First-principles data

formula  system  method  remark  adsorbate–surface Cl–Si bond length [Å]  z coordinate relative to the highest non-hydrogen atom of the slab without adsorbate [Å]
Si(100)-2×1 surface saturated with H–Si–Si–OH dimers, all oriented the same way within a row  Cl atom (bonded to Si of the surface) of reacted SnCl4 (split into Cl3Sn (on Si) and Cl (on Si)), coverage = 0.85/nm2  r2SCAN+rVV10  the surface is metastable, as it has a lower form; other products may be lower  2.08  0.0